Simulation summary

## monoclinic HfO₂, lutetium dopant on a hafnium site (Lu_Hf), charge +1, spin 1, about C1 symmetry, nucleus: O with 3 Hf at 2.04 to 2.17 Å, 2.72 Å from the atom with the most spin
hybrid DFT (HSE06) results
remark: a lower, rearranged state exists
oxygen-17 hyperfine interaction tensor eigenvalue closest to zero: -0.28 MHz
intermediate-magnitude principal value of the ¹⁷O hyperfine tensor: 0.35 MHz
largest-magnitude principal value of the ¹⁷O hyperfine tensor: -18.4 MHz
core-polarization contribution to the ¹⁷O isotropic hyperfine coupling constant: 5.34 MHz

## ordered Hf₀.₅Zr₀.₅O₂ [No. 7], aluminum-titanium pair (Al_Zr–Ti_Hf), polar orthorhombic phase, Hf and Zr in alternate (001) planes, charge -2, spin 1/2, about C1 symmetry, nucleus: O with 1 Ti at 2.02 Å and 2 Zr at 2.03 to 2.15 Å, 2.02 Å from the atom with the most spin
hybrid DFT (HSE06) results
oxygen-17 hyperfine interaction tensor eigenvalue closest to zero: 1.76 MHz
intermediate-magnitude principal value of the ¹⁷O hyperfine tensor: 4.24 MHz
largest-magnitude principal value of the ¹⁷O hyperfine tensor: 4.76 MHz
core-polarization contribution to the ¹⁷O isotropic hyperfine coupling constant: -0.89 MHz

## rutile TiO₂ [No. 136], yttrium dopant on a titanium site (Y_Ti), charge 0, spin 1/2, about C1 symmetry, nucleus: O with 3 Ti at 1.92 to 2.05 Å, 2.75 Å from the atom with the most spin
hybrid DFT (HSE06) results
oxygen-17 hyperfine interaction tensor eigenvalue closest to zero: -0.45 MHz
intermediate-magnitude principal value of the ¹⁷O hyperfine tensor: -0.72 MHz
largest-magnitude principal value of the ¹⁷O hyperfine tensor: -14.0 MHz
core-polarization contribution to the ¹⁷O isotropic hyperfine coupling constant: 3.63 MHz

## alpha-Al₂O₃ [No. 167], calcium-germanium pair (Ca_Al–Ge_Al), charge +1, spin 1/2, about C1 symmetry, nucleus: O with 3 Al at 1.86 to 1.94 Å, 1 O at 2.12 Å and 1 Ca at 2.14 Å, 2.12 Å from the atom with the most spin
hybrid DFT (HSE06) results
oxygen-17 hyperfine interaction tensor eigenvalue closest to zero: 1.12 MHz
intermediate-magnitude principal value of the ¹⁷O hyperfine tensor: 1.67 MHz
largest-magnitude principal value of the ¹⁷O hyperfine tensor: -214 MHz
core-polarization contribution to the ¹⁷O isotropic hyperfine coupling constant: 59.9 MHz

## monoclinic ZrO₂, gallium-silicon pair (Ga_Zr–Si_Zr), charge 0, spin 1/2, about C1 symmetry, nucleus: O with 1 O at 2.13 Å and 3 Zr at 2.16 to 2.22 Å, with the most spin
hybrid DFT (HSE06) results
remark: a lower, rearranged state exists
oxygen-17 hyperfine interaction tensor eigenvalue closest to zero: 7.22 MHz
intermediate-magnitude principal value of the ¹⁷O hyperfine tensor: 8.39 MHz
largest-magnitude principal value of the ¹⁷O hyperfine tensor: -268 MHz
core-polarization contribution to the ¹⁷O isotropic hyperfine coupling constant: 79.4 MHz

## beta-Ga₂O₃ [No. 12], selenium dopant on an oxygen site (Se_O), charge +3, spin 1/2, on the O site with 3 Ga at a mean 1.91 Å, about C1 symmetry, nucleus: O with 1 Se at 1.78 Å and 2 Ga at 1.96 to 2.21 Å, 1.78 Å from the atom with the most spin
hybrid DFT (HSE06) results
remark: this charge is never the stable one
oxygen-17 hyperfine interaction tensor eigenvalue closest to zero: 2.46 MHz
intermediate-magnitude principal value of the ¹⁷O hyperfine tensor: 6.38 MHz
largest-magnitude principal value of the ¹⁷O hyperfine tensor: -40.9 MHz
core-polarization contribution to the ¹⁷O isotropic hyperfine coupling constant: 10.7 MHz

## zircon-type HfSiO₄, aluminum-phosphorus pair (Al_Si–P_Si), charge -1, spin 1/2, about C1 symmetry, nucleus: O with 1 P at 1.60 Å and 2 Hf at 2.24 to 2.27 Å, 1.6 Å from the atom with the most spin
hybrid DFT (HSE06) results
remark: this charge is never the stable one
oxygen-17 hyperfine interaction tensor eigenvalue closest to zero: -11.4 MHz
intermediate-magnitude principal value of the ¹⁷O hyperfine tensor: -11.7 MHz
largest-magnitude principal value of the ¹⁷O hyperfine tensor: -23.2 MHz
core-polarization contribution to the ¹⁷O isotropic hyperfine coupling constant: 2.36 MHz

## α-quartz SiO2 [P3221], Ge on Si's site next to Zr on Si's site, charge -1, spin 1/2, about C1 symmetry, nucleus: O with 1 Si at 1.59 Å and 1 Ge at 1.83 Å, 1.83 Å from the atom with the most spin
hybrid DFT (HSE06) results
remark: a lower, rearranged state exists
oxygen-17 hyperfine interaction tensor eigenvalue closest to zero: -119 MHz
intermediate-magnitude principal value of the ¹⁷O hyperfine tensor: -120 MHz
largest-magnitude principal value of the ¹⁷O hyperfine tensor: -180 MHz
core-polarization contribution to the ¹⁷O isotropic hyperfine coupling constant: 14.7 MHz

## cassiterite (SnO₂), zinc dopant on a tin site (Zn_Sn), charge +2, spin 2, about C2v symmetry, nucleus: O with 2 Sn at 2.16 Å and 1 Zn at 2.33 Å, with the most spin, mean of 2 alike
hybrid DFT (HSE06) results
remark: a lower, rearranged state exists
oxygen-17 hyperfine interaction tensor eigenvalue closest to zero: 21.4 MHz
intermediate-magnitude principal value of the ¹⁷O hyperfine tensor: 21.7 MHz
largest-magnitude principal value of the ¹⁷O hyperfine tensor: -79.8 MHz
core-polarization contribution to the ¹⁷O isotropic hyperfine coupling constant: 29.1 MHz